First-principles data

Task: estimate the DFT (r2SCAN) result for Sc6RuZn3 (P21/m, monoclinic).
Answer: scandium 3d density of states at the Fermi energy per eV per scandium atom 0.50, ruthenium 4d density of states at the Fermi energy per eV per ruthenium atom 0.096 and zinc 3d density of states at the Fermi energy per eV per zinc atom 0.011

Task: estimate the DFT (r2SCAN) result for MgZr2TiN (P4/mmm, tetragonal).
Answer: AFM–PM transition temperature TN 65 K, MFA critical temperature Tc 126 K, Curie–Weiss temperature 89 K, bandwidth of spin-wave excitations 159 meV, largest spin-wave velocity 22 km/s and magnon velocity (minimum) 6.7 km/s

Q: What does DFT (r2SCAN) give for Sr2ZnAl3 (Pmm2)?
A: The reflectance trough wavelength is 500 nm and the reflectivity at the dip wavelength is 37 %.

Task: estimate the r2SCAN+U result for Ag2AuNpCl8 (P-1, triclinic).
Answer: formation energy -1.15 eV atom⁻¹

Task: estimate the DFT (r2SCAN) result for YHf2Zr3N6 (C2/m, monoclinic).
Answer: formation energy -1.92 eV atom⁻¹

Q: What does DFT (r2SCAN) give for Ta3Rh (Pm-3n, cubic)?
A: The ⟨q_Bader⟩(Ta) is 0.61 e and the ⟨q_Bader⟩(Rh) is -1.83 e.

Task: estimate the DFT (r2SCAN) result for HfZrCO (R3m, rhombohedral).
Answer: ρλ along the worst axis 32.0 ×10⁻¹⁶ Ω m²

Task: estimate the DFT (r2SCAN) result for Rb3CeAc3O8 (R-3m, rhombohedral).
Answer: electron DOS effective mass 33 m₀, NC (300 K) 4.7e+21 cm⁻³, energy distance from the lowest conduction band to the next 0.23 eV, hole mass 1.8 m₀, valence-band density-of-states effective mass 3.6 m₀ and valence-band effective DOS at 300 K 1.7e+20 cm⁻³